Simulation summary

At the harmonic transition-state theory on r2SCAN+rVV10//rev-vdW-DF2 level, SiCl4* → SiCl3* + Cl* on Co/Si-terminated CoSi(100) with 6.8 Cl/nm² preadsorbed (A = 1.17 nm²) (remark: the same calculation in rev-vdW-DF2 missed its lab check on clean surfaces' barriers; the surface itself rearranges; the layer rearranges into a higher form than its reference, and a lower one may exist; DFT didn't follow the whole path; the slab's lower magnetic state isn't used; may be too fast, as any rise to the separated fragments isn't counted) shows a log10 of the forward rate constant in s⁻¹ at 200 °C of -8.4, a log10 of the forward rate constant in s⁻¹ at 300 °C of -5.0, a log10 of the forward rate constant in s⁻¹ at 400 °C of -2.6 and a log10 of the reactive sticking coefficient at 300 °C, neglecting site blocking by the layer of -17.6.
At the harmonic transition-state theory on r2SCAN+rVV10//rev-vdW-DF2 level, AlI4* → AlI3* + I*, Al/Cu-terminated θ-CuAl2(101) (remark: the same calculation in rev-vdW-DF2 missed its lab check on barriers) shows a log10 of the forward rate constant in s⁻¹ at 200 °C of 11.0, a log10 of the forward rate constant in s⁻¹ at 300 °C of 11.3, a log10 of the forward rate constant in s⁻¹ at 400 °C of 11.5 and a log10(k_rev/s⁻¹) at 300 °C, per site at unit coverages of 0.3.